First-principles data

We ran r2SCAN+rVV10 on a Sn atom (bonded to 3 N and C) of gaseous tris(dimethylamido)(isopropyl)tin (Sn(iPr)(NMe2)3) (isolated molecule) and found that its shortest bond length Sn-N is 2.03 Å, its longest bond length Sn-N is 2.04 Å and its bond length Sn-C is 2.17 Å.
When a Sn atom (bonded to 4 N, and to O of the surface) of intact adsorbed Sn(NMe2)4 on OH-terminated amorphous InGaZnO4 (6.9 OH nm⁻²) (coverage = 0.86/nm2) is calculated with r2SCAN+rVV10 (remark: one small patch, and a learned potential made the glass; the surface is metastable, as it has a lower form; at best metastable, as a reacted form is lower), the shortest bond length Sn-N is 2.09 Å, the longest bond length Sn-N is 2.16 Å, the bond length Sn-O (to the surface) is 2.16 Å and the height above the adsorbate-free surface's top heavy atom is 0.8 Å.